Computed values

* monoclinic RuCo3Y2Si2Ge2 [#6], 2 + 2 superlattice: PET-OMat-S (machine-learned potential) bulk modulus K 133 GPa
* Zr6Si2BC [Amm2], 2 + 2 superlattice: PET-OMat-S (machine-learned potential) bulk modulus K 137 GPa
* monoclinic Sn2AuCuCa [#13], 2 + 2 superlattice: PET-MAD-S 1.6 (machine-learned potential) bulk modulus K 67 GPa
* trigonal Bi2HgAgSr2 [#156], 1 + 1 superlattice: r2SCAN (remark: doubtful: it relaxed to a cell whose proportions differ from the given one's by over 8%) bulk modulus K 36 GPa
* trigonal HgZnMg4As4 [#156], 1 + 1 superlattice: PBEsol bulk modulus K 60 GPa
* rock-salt YN [Fm-3m]: vdW-DF-cx bulk modulus K 175 GPa
* orthorhombic CoScB2 [#38]: HSE06 (remark: doubtful: it relaxed to a cell whose proportions differ from the given one's by over 8%) bulk modulus K 158 GPa
* orthorhombic NbTaN2 [#57], 2 + 2 superlattice: PET-OMat-S (machine-learned potential) bulk modulus K 336 GPa
* trigonal CaSrO2 [#164], 3 + 3 superlattice: r2SCAN bulk modulus K 104 GPa
* monoclinic AuCuNi6 [#13], 2 + 2 superlattice: EAM (force field) bulk modulus K 157 GPa
* tetragonal NiPt3Fe2 [#123]: EAM (force field) bulk modulus K 213 GPa
* monoclinic Hg3S2Se [#9]: Stillinger-Weber (force field) bulk modulus K 62 GPa